formula	symmetry	system	theory	remark	result
AuPdSn(110) slab	I4mm, No. 107	7.5 Å slab	PBEsol	-	electronic DOS in a window of about ±0.2 eV centered on the Fermi energy 0.422 states/eV per atom
Ti2PdZn	I4/mmm	-	r2SCAN	-	electronic DOS in a window of about ±0.2 eV centered on the Fermi energy 1.131 states/eV per atom; Fermi-surface average of vF 3.771 10⁵ m/s
ZrRuCoGa	F-43m	-	PBEsol	-	electronic DOS in a window of about ±0.2 eV centered on the Fermi energy 0.147 states/eV per atom; isotropic shear modulus μ (Hill approximation) 89.41 GPa; Hill Young's modulus EH 233.5 GPa; c11 315.8 GPa; c12 142.6 GPa; c44 91.34 GPa
N5Ti2Zr3(010) slab	Immm, No. 71	6.7 Å slab	PBEsol	doubtful	electronic DOS in a window of about ±0.2 eV centered on the Fermi energy 0.444 states/eV per atom
GeLaRh(11-20) slab	P63/mmc, No. 194	6.4 Å slab	HSE06	-	electronic DOS in a window of about ±0.2 eV centered on the Fermi energy 0.801 states/eV per atom
IrCu3	P63/mmc	(10-10) surface, 9.0 Å film	PBEsol	-	electronic DOS in a window of about ±0.2 eV centered on the Fermi energy 0.942 states/eV per atom
Mg5Rh6V(010) slab	Cmmm, No. 65	6.5 Å slab	vdW-DF-C09	-	electronic DOS in a window of about ±0.2 eV centered on the Fermi energy 0.586 states/eV per atom
MoPt5(010) slab	Cmmm, No. 65	11.8 Å slab	mBEEF	-	electronic DOS in a window of about ±0.2 eV centered on the Fermi energy 1.221 states/eV per atom